First-principles data

Calculations on P replacing Si adjacent to C replacing Si (P(Si)–C(Si)) in low quartz (silicon dioxide) (charge 0, spin 1/2, about C1 symmetry, nucleus: O with 2 Si at 1.60 Å, 2.89 Å from the atom with the most spin) with HSE06 (remark: this charge is never the stable one) yield a principal ¹⁷O hyperfine value (smallest in size) of -17.8 MHz, a principal ¹⁷O hyperfine value (middle in size) of -17.8 MHz, a principal ¹⁷O hyperfine value (largest in size) of -26.0 MHz and a core-polarization part of the isotropic ¹⁷O hyperfine coupling of 1.55 MHz.

With rev-vdW-DF2, we obtain for BH2OC(CH3)(CHC(CH3)(O))* → acac* + BH2* on Ni(111) (acac: acetylacetonate) a B-O distance in the transition state (breaking bond) of 2.15 Å, a magnitude of the transition state's imaginary frequency (rigid slab) of 276 cm-1, a net Bader charge on the adsorbate in the transition state of -0.89 e and a zero-point correction to the forward barrier of -0.05 eV.